crystal  symmetry  case  functional  remark  vertical emission energy if radiative (electron capture at charge +1) [eV]  vertical photoionization energy (electron release from charge 0) [eV]  vertical emission energy if radiative (hole capture at charge 0) [eV]  vertical photoionization energy (hole release from charge +1) [eV]
α-Al₂O₃  R3̄c  interstitial Mo atom, net spin 1 μB at charge +1 and 0 μB at charge 0  r²SCAN  such energies were too low in their lab check  0.84  3.02  4.13  6.31